First-principles data

Ga4Mn2Hf (I4/mmm) by r2SCAN meta-GGA → plasma frequency 3.22 eV, square root of the mean-square Fermi velocity 4.08 ×10⁵ m/s, ρ0 × λ 21.2 ×10⁻¹⁶ Ω m², min. plasma freq. 3.17 eV, maximum plasma energy ħω_p 3.33 eV, resistivity scaling figure of merit ρλ for the best axis 18.5 ×10⁻¹⁶ Ω m²
Ga2InPt3 (P21/m) by r2SCAN meta-GGA → Pt 5d partial density of states at the Fermi level per eV per Pt atom 0.16, In 5s partial density of states at the Fermi level per eV per In atom 0.069, In 5p partial density of states at the Fermi level per eV per In atom 0.19, Ga 4s partial density of states at the Fermi level per eV per Ga atom 0.053, Ga 4p partial density of states at the Fermi level per eV per Ga atom 0.23
C12H16CdN2O10 (P-1) by r²SCAN+rVV10 → minimum H–O interatomic distance 0.97 Å, minimum H–C interatomic distance 1.08 Å, minimum C–O interatomic distance 1.25 Å, minimum N–C interatomic distance 1.33 Å, shortest C–C distance 1.39 Å, minimum N–Cd interatomic distance 2.29 Å
Fe2CaRbI8 (P1) by r²SCAN+U+rVV10 → mean Bader charge on rubidium atoms 0.88 e, mean Bader charge on calcium atoms 1.52 e, mean Bader charge on iron atoms 1.09 e, mean Bader charge on iodine atoms -0.57 e
AlV3B4 (Pmmm) by r2SCAN meta-GGA → number of electrons in occupied 3d states per V atom 4.0, centre of gravity of the occupied V 3d states with respect to the Fermi energy -2.56 eV, number of electrons in occupied 3p states per Al atom 2.2, centre of gravity of the occupied Al 3p states with respect to the Fermi energy -4.02 eV, number of electrons in occupied 2p states per B atom 2.6, centre of gravity of the occupied B 2p states with respect to the Fermi energy -5.42 eV
IrSnSe3 (P21/m) by r²SCAN+rVV10 → mean atomic volume 23 Å^3/atom
TiNiBi2O6 (R3) by r²SCAN+U → elastic constant C11 226 GPa, elastic constant C12 127 GPa, elastic constant C13 54.1 GPa, elastic constant C33 144 GPa, elastic constant C44 48.7 GPa, elastic constant C14 17.7 GPa
V3Ba2HP6O22 (P-1) by r²SCAN+U → rigidity modulus 40.9 GPa, Young's modulus 104 GPa, Poisson coefficient 0.27, mass per unit volume 3.68 g/cm3, bulk modulus −V(∂P/∂V) 71.0 GPa, A^U 1.1
Bi2Se4Cl7 (P-1) by r²SCAN+rVV10 → electron band mass 3.60 m_e
C20H18CdN2O10 (P-1) by r²SCAN+rVV10 → mean Bader charge on nitrogen atoms -1.38 e, mean Bader charge on hydrogen atoms 0.28 e, mean Bader charge on cadmium atoms 1.41 e, mean Bader charge on carbon atoms 0.44 e, mean Bader charge on oxygen atoms -1.25 e
Am5YN6 (C2/m) by r2SCAN meta-GGA → plasma frequency 1.97 eV, square root of the mean-square Fermi velocity 1.68 ×10⁵ m/s, ρ0 × λ 23.0 ×10⁻¹⁶ Ω m², min. plasma freq. 1.83 eV, maximum plasma energy ħω_p 2.15 eV, resistivity scaling figure of merit ρλ for the best axis 19.9 ×10⁻¹⁶ Ω m²
MgPSe2S (C2/m) by r²SCAN+rVV10 shifted to the HSE06 gap → refractive index (589 nm, nearly ⊥ ab plane) 2.31, principal refractive index at 589 nm (4° from a) 2.66, b-axis refractive index at 589 nm 2.70
USrLi2Cl8 (Cmmm) by r²SCAN+U → magnetization 0.070 T
CuRuSc4 (P4/mmm) by r2SCAN meta-GGA → width of the photon-energy range with hyperbolic dispersion 0.00 eV, mean imaginary dielectric constant ε₂ due to interband transitions at wavelengths of 800 to 2500 nm 39
NaEr(PO4)F (C2/m) by r2SCAN meta-GGA → number of electrons in occupied 5d states per Er atom 1.1, occupied Er 5d band centre relative to the VBM -3.46 eV, number of electrons in occupied 3p states per P atom 1.1, occupied P 3p band centre relative to the VBM -4.76 eV, number of electrons in occupied 2p states per O atom 5.0, occupied O 2p band centre relative to the VBM -2.37 eV
Cs3Ba2PuO6 (C2/m) by r2SCAN meta-GGA → mean atomic volume 22 Å^3/atom